First-principles data

GGA-PBE predicts that neutral Sn on the Se site (Sn_Se) (next to 2 Sn and 1 Zr) in SnZrS2Se2 (space group Pm) (24-atom cell, from the pure elements) (remark: doubtful: it includes the strain energy of another functional's geometry) has a ΔE_f of 0.62 eV. GGA-PBE predicts that neutral Zr on the Ni site (Zr_Ni) (16-fold site) in Ni5Zr (space group F-43m) (24-atom cell, Zr-rich) has a ΔE_f of -1.58 eV. r²SCAN predicts that ZnLa3O4 (space group P-43m) (remark: doubtful: the cell and its end members may not have kept one structure) has an E_mix (ref. ZnO and LaO, both F-43m) of -124.5 meV/atom. GGA-PBEsol predicts that GeSc2Te4(100) (space group I-4m2) (14.6 Å film) has an ionization energy of 4.79 eV. GGA-PBE predicts that the neutral O vacancy (V_O) (next to 3 Sn) in ordered Sn0.5Ge0.5O2 (space group Pmn21) (24-atom cell, from the pure elements) has a ΔE_f of 3.69 eV. GGA-PBE gives CdGeFe4O8 (space group F-43m) an atomic volume of 11.6 Å³ per atom. r²SCAN predicts that Sb substituting for Se (Sb_Se) in Te5Se (space group C2) (1 in 6) has a computed maximum gap around the Fermi energy of 0.218 eV and a computed E_LUMO − E_HOMO of 0.000 eV. r²SCAN predicts that LaS (space group I4/mmm) has a computed VBM–CBM gap of 0.00 eV. In experiments on LaS (Fm-3m), the band gap is 0 eV (a metal, no gap).